Crystal & Symmetry & Method & Remark & Result \\
\hline
Y4Bi2AsSe & P2/m, #10 & r2SCAN+rVV10 & - & modulus of elasticity in shear 45.3 GPa; elastic modulus (E) 112 GPa; negative ratio of transverse to axial strain 0.24; mass density 7.01 g/cm^3; modulus of hydrostatic compression 71.2 GPa; A^U 0.88 \\
Zr2Cu3Zn4 & Fmmm & DFT-r2SCAN & - & ρλ figure of merit along the worst transport axis 22.3 ×10⁻¹⁶ Ω m² \\
Cu7O4(TeO4)2(SO4)2 & P-1, #2 & DFT-r2SCAN & - & total spin moment M_spin with spin–orbit coupling (SOC) 1.00 μB per formula unit \\
ZrRu4Ga3 & R-3m & DFT-r2SCAN & metallic, and in good metals electrons carry most of the heat & Pugh's ductility index (B/G) 2.34; longitudinal sound velocity 5.77 km/s; v_t 3.01 km/s; Debye velocity 3.37 km/s; Debye temperature θ_D 412 K; κ_ph,min 1.1 W/(m K) \\
Rb2Ce2ScS6 & C2/m, #12 & r2SCAN+rVV10 & - & calculated E_g 0.00 eV \\
CsAgBiBr5 & C2/c, #15 & r2SCAN+rVV10 & - & closest Ag–Br contact distance 2.67 Å; closest Bi–Br contact distance 2.85 Å; closest Cs–Br contact distance 3.52 Å \\
Rb2NaUSe4 & P2/m, #10 & r2SCAN+rVV10 shifted to the HSE06 gap & - & calculated excess of the optical onset over the energy gap 0.10 eV; lowest photon energy with direct absorption coefficient α_dir ≥ 10 μm⁻¹ 2.53 eV; direct optical absorption coefficient α at λ = 589 nm 1.6 per μm; η_max of an ideal 0.5 μm thick solar cell (direct transitions only) 22.7 % \\
salesite basic copper iodate & - & r2SCAN+rVV10 & - & absolute value of eQV_zz/h at the hydrogen nucleus 0.234 MHz; highest ν_NQR(H) 0.179 MHz; EFG tensor eigenvalue V_zz for I -53.9 ×10²¹ V/m²; I-site field-gradient asymmetry parameter 0.16; absolute value of eQV_zz/h at the iodine nucleus 897 MHz; highest ν_NQR(I) 268 MHz \\
Mg14CoMnO16 & Pmmm, #47 & DFT-HSE06 & - & maximum absolute site-projected moment within Mn spheres 4.14 μB; maximum absolute site-projected moment within Co spheres 2.58 μB \\
Rh2NbSi & P4/mmm, #123 & DFT-r2SCAN & - & EFG tensor eigenvalue V_zz for Rh -4.04 ×10²¹ V/m²; Rh-site field-gradient asymmetry parameter 0.00; EFG tensor eigenvalue V_zz for Nb -0.35 ×10²¹ V/m²; Nb-site field-gradient asymmetry parameter 0.00; absolute value of eQV_zz/h at the niobium nucleus 2.71 MHz; highest ν_NQR(Nb) 0.452 MHz \\
C19H16BrNO & P21, #4 & r2SCAN+rVV10 & - & average Bader volume of C 10.5 Å^3; average Bader volume of H 6.2 Å^3; average Bader volume of O 18.1 Å^3; average Bader volume of N 13.7 Å^3; average Bader volume of Br 33.8 Å^3 \\
Cs4KZn3F12 & Im-3m, #229 & DFT-r2SCAN & - & number of electrons in occupied 2p states per F atom 5.8; F 2p-band center vs. E_F (occupied states) -1.78 eV \\